DFT results

VPt8, (110) film, about 12 Å thick, with Pd for the outermost Pt / hybrid DFT (HSE06) / DOS within ~0.2 eV of EF: 0.774 states/eV per atom
Cs2PdCuCl6 (I4/mmm), neutral Cl vacancy (next to 1 Cu and 1 Pd), 30-atom cell, from the pure elements / optPBE-vdW (remark: doubtful: it includes the strain energy of another functional's geometry) / energy of formation: 1.6 eV
Ni5Ir4 (I4/mmm, no. 139) / HSEsol / DOS within ~0.4 eV of EF: 0.846 states/eV per atom
Bi2PtNiO8 (P2/m, no. 10) / DFT (r2SCAN) / DOS within ~0.4 eV of EF: 0.189 states/eV per atom / spin polarization near the Fermi level: -8.97 % / maximum local spin moment: 1.576 μB